At the DFT (r2SCAN) level, Hf1 N4 Sc3 Ti1 [C2/m] shows a density of electronic states g(E) within roughly 0.4 eV on either side of the Fermi level of 0.355 states/eV per atom and a ΔH_mix relative to Sc3Hf2N4 (R-3m) and Sc3Ti2N4 (R-3m) of 5.215 meV/atom.
According to r2SCAN+SOC, H_i^{0} in Co1 Rh1 Zr4 [I422] (24-atom cell) has a density of electronic states g(E) within roughly 0.4 eV on either side of the Fermi level of 1.055 states/eV per atom.
According to DFT-PBEsol, Mo substituting for Ti (site 2 of 3) in TiTaC2 [R-3m] (25% Mo) has a density of electronic states g(E) within roughly 0.4 eV on either side of the Fermi level of 0.325 states/eV per atom.
According to OFR2, NiAs-type aluminum arsenide has a density of electronic states g(E) within roughly 0.4 eV on either side of the Fermi level of 0.223 states/eV per atom.
According to HSEsol, Se2 Ta2 Te4 W1 [P3m1] has a density of electronic states g(E) within roughly 0.4 eV on either side of the Fermi level of 0.451 states/eV per atom.
According to HISS, B1 C1 Ga2 Zr4 [P2/m] has a density of electronic states g(E) within roughly 0.4 eV on either side of the Fermi level of 0.363 states/eV per atom.
According to DFT-PBEsol, Ba2 S3 Y1 [C2/m] has a density of electronic states g(E) within roughly 0.4 eV on either side of the Fermi level of 0.306 states/eV per atom, a G_VRH of 35.19 GPa, a Young's modulus (Voigt–Reuss–Hill average) of 88.59 GPa, a Poisson's ratio (Hill) of 0.259, a longitudinal sound speed in the polycrystalline material of 4.781 km s⁻¹ and a transverse elastic wave velocity in the polycrystal of 2.728 km s⁻¹.
According to DFT (LDA), Ti substituting for Sc (6-fold site) in Sc2Ir [Fd-3m] (1 in 16) has a density of electronic states g(E) within roughly 0.4 eV on either side of the Fermi level of 0.840 states/eV per atom.
At the mBEEF level, In_Ir^{0} in Cu1 In4 Ir1 [Fmmm] (24-atom cell) shows a density of electronic states g(E) within roughly 0.4 eV on either side of the Fermi level of 0.433 states/eV per atom.
According to HSE12, Ir_Ge in L12 Fe3Ge (1 in 8) has a density of electronic states g(E) within roughly 0.4 eV on either side of the Fermi level of 0.321 states/eV per atom, a spin polarization near EF of -34.55 %, a net spin magnetisation per cell of 75 μ_B and a max. atomic spin moment ms of 3.312 μ_B.
According to DFT (r2SCAN), Ir substituting for Pt in Pt2Al [Fm-3m] (1 in 16) has a density of electronic states g(E) within roughly 0.4 eV on either side of the Fermi level of 0.323 states/eV per atom.
At the hybrid DFT (HSE06) level, V_Mn^{0} in Mn1 Si1 Y1 [Pnma] (24-atom cell) shows a density of electronic states g(E) within roughly 0.4 eV on either side of the Fermi level of 0.431 states/eV per atom, a spin polarization near EF of -10.80 %, a net spin magnetisation per cell of 3.817 μ_B and a max. atomic spin moment ms of 4.152 μ_B.